Calculated properties

Q: What does transition-state theory on HSE06-D3(BJ)//r²SCAN+rVV10 give for H2 adsorbed on methylated amorphous SiO2 (a model of SiOCH), with 2.8 Si-CH3 and 1.4 OH per nm², carrying the product of Ru(chd)(CO)3 → Ru(chd)(CO)2* + CO (1.45 nm² cell) (remark: not checked against measurements; one patch of a glass that a learned potential made; the slab may have a lower form)?
A: The activation energy of non-dissociative desorption at 250 °C (Arrhenius) is 0.01 eV, the decadic logarithm of the molecular desorption rate constant in s⁻¹ at 150 °C is 12.0, the decadic logarithm of the molecular desorption rate constant in s⁻¹ at 250 °C is 12.1, the decadic logarithm of the molecular desorption rate constant in s⁻¹ at 350 °C is 12.1 and the decadic logarithm of the molecular desorption rate constant in s⁻¹ at 450 °C is 12.1.